DFT results

| Crystal | Symmetry | System | Theory | Energy of formation [eV] |
|---|---|---|---|---|
| Ge5Si2C | Cm | neutral germanium antisite on the silicon site (site 2 of 2), pure-element reservoirs, 32-atom supercell | SevenNet-0 (machine-learned potential) | 0.02 |